crystal  space group  system  method  lattice parameter a [Å]  cell parameter along the c axis [Å]  doped-site bond distance d_avg, averaged over the 4 nearest neighbours [Å]  relative change in volume per atom [%]
15R-carborundum  R3m  carbon-site nitrogen (site 4 of 5), doped with 20% nitrogen  PBEsol  3.080  37.27  1.872  -1.405